According to r2SCAN+rVV10, a free-standing (-101) film of 8 cation layers cut from monoclinic (P21/c) HfO2 (with 3 NH3 taken up on each face per 35 Å² cell) (remark: the same calculation in HSE06 missed its lab check; some molecules are loosely bound and turn easily; sensitive to the arrangement of H; the k-mesh can miss a band edge) has an ionisation energy from the bulk band edge (mean of both faces) of 4.71 eV. At the HSE06 on r2SCAN+rVV10 geometries level, the 3-cation-layer free-standing (0001) slab of hexagonal wurtzite GaN (P63mc) ((2×2) surface cell, OH⁻ on the positive face and H⁺ on the negative face, 3 of each added per 35 Å²) (remark: this method missed its lab check; sensitive to the arrangement of H; the k-mesh can miss a band edge) shows a depth of the bulk valence band maximum below the vacuum level of the positive polar face of 5.42 eV. At the HSE06 on r2SCAN+rVV10 geometries level, an unsupported 8-cation-layer (011) slab cleaved from ferroelectric o-ZrO2 (Pca21) (polar axis: c, adsorbates: none) (remark: this method missed its lab check; it may have no barrier to the lower form; only metastable; the k-mesh can miss a band edge) shows a depth of the bulk valence band maximum below the vacuum level of the positive polar face of 5.96 eV and a depth of the bulk valence band maximum below the vacuum level of the negative polar face of 7.81 eV. According to one-shot HSE06 on r2SCAN+rVV10 orbitals and geometries, an unsupported 6-cation-layer Hf0.5Zr0.5O2 (010) slab cleaved from the antipolar Pbca phase (indexing cell 10.0 × 5.2 × 5.1 Å, alternate-plane Hf/Zr order, substitution per face: 2 × (2 F for one O) per 51 Å²) (remark: this method missed its lab check; the k-mesh can miss a band edge) has an ionisation energy from the bulk band edge (face with the higher vacuum level) of 9.17 eV and an ionization energy from the bulk VBM at the surface with the lower vacuum level of 8.99 eV. According to one-shot HSE06 on r2SCAN+rVV10 orbitals and geometries, an unsupported ultrathin film of rutile-phase TiO2 (P42/mnm) consisting of 6 cation planes parallel to (110) (2 × 1 lateral supercell, no passivation, Al_Ti ×1 and F_O ×1 per 38 Å² cell, dopants in the mid-slab layers) (remark: not checked against measurements; the k-mesh can miss a band edge) has an ionization energy (IE) on the side with the higher vacuum energy of 8.39 eV and an IP (surface with the lower vacuum level) of 8.18 eV. At the one-shot HSE06 on r2SCAN+rVV10 orbitals and geometries level, a freestanding ZrO2 membrane with (-111) faces and 6 cation layers, derived from the monoclinic P21/c polymorph (no adsorbates, 1 Sn_Zr per 44 Å² supercell, dopants in the outermost cation plane) (remark: not checked against measurements; the k-mesh can miss a band edge) shows an ionisation energy at the face closer to the dopants of 7.66 eV, an ionization potential on the side away from the dopants of 7.60 eV, an electron affinity χ on the dopant side of 2.94 eV, a χ (surface far from the dopants) of 2.88 eV and a calculated Eg (counting any surface states) of 4.72 eV. According to one-shot HSE06 on r2SCAN+rVV10 orbitals and geometries, an unsupported 6-cation-layer (100) slab cleaved from ferroelectric o-Hf0.5Zr0.5O2 (Pca21) (P ∥ c, alternating Hf/Zr planes, 1×2 supercell, unpassivated, 1 Ca_Hf + 1 V_O per 51 Å² cell, dopants in the topmost cation layer of the face with the lower pre-doping vacuum level) (remark: not checked against measurements; the k-mesh can miss a band edge) has an IE at the face with the higher vacuum level in the undoped film of 8.36 eV, an ionisation energy at the face with the lower vacuum level before doping of 7.48 eV, a χ at the face whose vacuum level was higher before doping of 3.13 eV, an EA of the face with the lower vacuum level before doping of 2.26 eV and a calculated Eg (counting any surface states) of 5.23 eV. At the r2SCAN+rVV10 level, a freestanding HfO2 membrane with (001) faces and 6 cation layers, derived from the monoclinic P21/c polymorph (2×1 cell, bare, 2 Lu and 1 V_O per 53 Å² cell with Lu substituted for Hf, dopants in the middle layers) (remark: not checked against measurements; the k-mesh can miss a band edge; 4f levels left out) shows an ionization energy (IE) on the side with the higher vacuum energy of 7.41 eV, an IP (surface with the lower vacuum level) of 7.22 eV, an EA (higher-vacuum-level surface) of 3.77 eV, an electron affinity relative to the lower of the film's two vacuum levels of 3.58 eV and a calculated Eg (counting any surface states) of 3.64 eV. According to r2SCAN+rVV10, an unsupported ultrathin film of rutile-phase TiO2 (P42/mnm) consisting of 6 cation planes parallel to (110) (p(2×1), clean surfaces, 2 Dy on Ti sites plus 1 O vacancy per 38 Å², dopants one cation layer below the surface) (remark: not checked against measurements; the k-mesh can miss a band edge; 4f levels left out) has an ionisation energy at the face closer to the dopants of 7.94 eV, an ionization potential on the side away from the dopants of 7.68 eV, an electron affinity χ on the dopant side of 5.53 eV, a χ (surface far from the dopants) of 5.27 eV and a calculated Eg (counting any surface states) of 2.41 eV. At the one-shot HSE06 on r2SCAN+rVV10 orbitals and geometries level, an unsupported 6-cation-layer (001) slab cleaved from ferroelectric o-ZrO2 (Pca21) (1×2 slab, polar c axis, OH⁻ and H⁺ adsorbed on the positive and negative faces respectively (2 each), 2 Dy-for-Zr substitution and 1 O vacancy, counts per 53 Å² cell, dopants mid-slab) (remark: not checked against measurements; the doped film is only metastable; sensitive to the arrangement of H; the k-mesh can miss a band edge; 4f levels left out) shows an ionisation potential at the positive polar surface of 7.32 eV, an ionization potential (IP) of the negative polar face of 7.82 eV, a depth of the conduction band minimum below the vacuum level of the positive polar face of 2.13 eV, an electron affinity (negative polarization face) of 2.62 eV and a calculated Eg (counting any surface states) of 5.19 eV. At the one-shot HSE06 on r2SCAN+rVV10 orbitals and geometries level, a freestanding (100)-oriented cubic fluorite CeO2 (Fm-3m) film 6 cation layers thick (bare slab subjected to a biaxial strain of +2%) (remark: this method missed its lab check; the k-mesh can miss a band edge) shows an ionisation energy from the bulk band edge (mean of both faces) of 7.93 eV. According to r2SCAN+rVV10, a free-standing (001) film of 6 cation layers cut from polar orthorhombic (Pca21) ZrO2 (polar axis c, 1×2 cell, with 2 × (OH⁻ added on the positive face and H⁺ added on the negative face), doped with 2 Sm for Zr and 1 O vacancy per 53 Å² cell, dopants in the outermost cation layer at the polarization's negative face) (remark: not checked against measurements; sensitive to the arrangement of H; the k-mesh can miss a band edge; 4f levels left out) has an ionisation potential at the positive polar surface of 6.67 eV, an ionization potential (IP) of the negative polar face of 5.84 eV, a depth of the conduction band minimum below the vacuum level of the positive polar face of 2.66 eV, an electron affinity (negative polarization face) of 1.82 eV and a calculated Eg (counting any surface states) of 4.02 eV. According to one-shot HSE06 on r2SCAN+rVV10 orbitals and geometries, a free-standing (101) film of 6 cation layers cut from anatase (I41/amd) TiO2 (2×1 cell, bare, doped with 2 Nd for Ti and 1 O vacancy per 39 Å² cell, dopants in the outermost cation layer) (remark: not checked against measurements; the k-mesh can miss a band edge; 4f levels left out) has an ionisation energy at the face closer to the dopants of 6.63 eV and an ionization potential on the side away from the dopants of 8.39 eV. According to r2SCAN+rVV10, a freestanding Hf0.5Zr0.5O2 membrane with (001) faces and 6 cation layers, derived from the monoclinic P21/c polymorph (Hf and Zr on alternating planes, 2×1 lateral cell, bare faces, 2 Gd_Hf + 1 V_O in each 53 Å² cell, dopants in the outermost cation plane of the face that had the lower vacuum level prior to doping) (remark: not checked against measurements; the k-mesh can miss a band edge; 4f levels left out) has an IE at the face with the higher vacuum level in the undoped film of 7.85 eV, an ionisation energy at the face with the lower vacuum level before doping of 6.62 eV, a χ at the face whose vacuum level was higher before doping of 3.88 eV, an EA of the face with the lower vacuum level before doping of 2.65 eV and a calculated Eg (counting any surface states) of 3.97 eV. According to one-shot HSE06 on r2SCAN+rVV10 orbitals and geometries, a free-standing (111) film of 6 cation layers cut from polar orthorhombic (Pca21) ZrO2 (polar axis c, with 1 × (OH⁻ added on the positive face and H⁺ added on the negative face), doped with 1 Si for Zr per 46 Å² cell, dopants in the outermost cation layer at the polarization's positive face) (remark: not checked against measurements; sensitive to the arrangement of H; the k-mesh can miss a band edge) has an ionisation potential at the positive polar surface of 7.79 eV, an ionization potential (IP) of the negative polar face of 7.06 eV, a depth of the conduction band minimum below the vacuum level of the positive polar face of 2.45 eV, an electron affinity (negative polarization face) of 1.72 eV and a calculated Eg (counting any surface states) of 5.34 eV. According to r2SCAN+rVV10, a freestanding ZrO2 membrane with (001) faces and 6 cation layers, derived from the monoclinic P21/c polymorph (2×1, bare, 1 Y for Zr and 1 interstitial H per cell (54 Å²), dopants in the topmost cation layer) (remark: not checked against measurements; the k-mesh can miss a band edge) has an ionisation energy at the face closer to the dopants of 6.88 eV, an ionization potential on the side away from the dopants of 8.11 eV, an electron affinity χ on the dopant side of 2.63 eV, a χ (surface far from the dopants) of 3.86 eV and a calculated Eg (counting any surface states) of 4.25 eV. At the one-shot HSE06 on r2SCAN+rVV10 orbitals and geometries level, a freestanding Hf0.5Zr0.5O2 membrane with (-111) faces and 6 cation layers, derived from the monoclinic P21/c polymorph (Hf/Zr alternating planes, bare surfaces, 1 Zn_Hf and 1 V_O per 44 Å² cell, dopants in the central layers) (remark: not checked against measurements; the k-mesh can miss a band edge) shows an ionization energy (IE) on the side with the higher vacuum energy of 7.63 eV, an IP (surface with the lower vacuum level) of 7.13 eV, an EA (higher-vacuum-level surface) of 2.69 eV, an electron affinity relative to the lower of the film's two vacuum levels of 2.19 eV and a calculated Eg (counting any surface states) of 4.94 eV. According to one-shot HSE06 on r2SCAN+rVV10 orbitals and geometries, an unsupported 6-cation-layer (001) slab cleaved from ferroelectric o-Hf0.5Zr0.5O2 (Pca21) (polar axis ∥ c, Hf–Zr alternating planes, 1×2 cell, 2(OH⁻ on +P face + H⁺ on −P face), 1 Be on Hf and 1 V_O per 53 Å² cell, dopants away from both surfaces in the middle layers) (remark: not checked against measurements; the doped film is only metastable; sensitive to the arrangement of H; the k-mesh can miss a band edge) has an ionisation potential at the positive polar surface of 7.87 eV, an ionization potential (IP) of the negative polar face of 6.15 eV, a depth of the conduction band minimum below the vacuum level of the positive polar face of 3.04 eV, an electron affinity (negative polarization face) of 1.31 eV and a calculated Eg (counting any surface states) of 4.84 eV. At the HSE06 on r2SCAN+rVV10 geometries level, a free-standing (11-20) film of 9 cation layers cut from hexagonal (P-3m1) La2O3 (indexed on a 3.9 × 3.9 × 6.1 Å cell, bare) (remark: not checked against measurements; the k-mesh can miss a band edge) shows a mean ionization potential (IP) of the top and bottom surfaces of 4.66 eV, an electron affinity E_vac − EC (avg. of both sides) of 0.86 eV and a calculated Eg (counting any surface states) of 3.80 eV. According to one-shot HSE06 on r2SCAN+rVV10 orbitals and geometries, an unsupported 6-cation-layer (001) slab cleaved from ferroelectric o-ZrO2 (Pca21) (polar axis along c, 1×2 supercell (53 Å²) with 2 OH⁻ adsorbed on the positive surface and 2 H⁺ on the negative surface, 2 Sc substituting for Zr and 1 oxygen vacancy, dopants in the outermost cation layer of the positive polar surface) (remark: not checked against measurements; includes a lasting rearrangement of the host; sensitive to the arrangement of H; the k-mesh can miss a band edge) has an ionisation potential at the positive polar surface of 7.50 eV, an ionization potential (IP) of the negative polar face of 6.45 eV, a depth of the conduction band minimum below the vacuum level of the positive polar face of 2.35 eV, an electron affinity (negative polarization face) of 1.30 eV and a calculated Eg (counting any surface states) of 5.15 eV. At the one-shot HSE06 on r2SCAN+rVV10 orbitals and geometries level, a freestanding Hf0.5Zr0.5O2 membrane with (-111) faces and 6 cation layers, derived from the monoclinic P21/c polymorph (Hf and Zr in alternate planes, with 2 H2O taken up on each face, doped with 2 La for Hf and 1 O vacancy per 44 Å² cell, dopants in the middle layers) (remark: not checked against measurements; sensitive to the arrangement of H; the k-mesh can miss a band edge) shows an IE at the face with the higher vacuum level in the undoped film of 7.12 eV, an ionisation energy at the face with the lower vacuum level before doping of 7.40 eV, a χ at the face whose vacuum level was higher before doping of 2.24 eV, an EA of the face with the lower vacuum level before doping of 2.52 eV and a calculated Eg (counting any surface states) of 4.88 eV. At the r2SCAN+rVV10 level, an unsupported 6-cation-layer HfO2 (001) slab cleaved from the antipolar Pbca phase (a × b × c = 10.0 × 5.2 × 5.0 Å for indexing, unterminated, 1 Ti_Hf in a 52 Å² surface cell, dopants in the surface-most cation layer) (remark: not checked against measurements; the k-mesh can miss a band edge) shows an ionisation energy at the face closer to the dopants of 6.53 eV, an ionization potential on the side away from the dopants of 7.08 eV, an electron affinity χ on the dopant side of 3.24 eV, a χ (surface far from the dopants) of 3.79 eV and a calculated Eg (counting any surface states) of 3.30 eV. At the one-shot HSE06 on r2SCAN+rVV10 orbitals and geometries level, a freestanding ZrO2 membrane with (-111) faces and 6 cation layers, derived from the monoclinic P21/c polymorph (with 2 H2O taken up on each face, doped with 1 Ti for Zr per 44 Å² cell, dopants in the second cation layer) (remark: not checked against measurements; sensitive to the arrangement of H; the k-mesh can miss a band edge) shows an ionisation energy at the face closer to the dopants of 7.44 eV, an ionization potential on the side away from the dopants of 7.25 eV, an electron affinity χ on the dopant side of 2.31 eV, a χ (surface far from the dopants) of 2.12 eV and a calculated Eg (counting any surface states) of 5.13 eV. According to r2SCAN+rVV10, a freestanding Hf0.5Zr0.5O2 membrane with (-111) faces and 6 cation layers, derived from the monoclinic P21/c polymorph (Hf and Zr in alternate planes, with 2 H2O taken up on each face, doped with 1 Ge for Hf per 44 Å² cell, dopants in the outermost cation layer at the face with the higher vacuum level before doping) (remark: not checked against measurements; includes a lasting rearrangement of the host; sensitive to the arrangement of H; the k-mesh can miss a band edge) has an IE at the face with the higher vacuum level in the undoped film of 6.15 eV, an ionisation energy at the face with the lower vacuum level before doping of 6.54 eV, a χ at the face whose vacuum level was higher before doping of 1.80 eV, an EA of the face with the lower vacuum level before doping of 2.20 eV and a calculated Eg (counting any surface states) of 4.35 eV.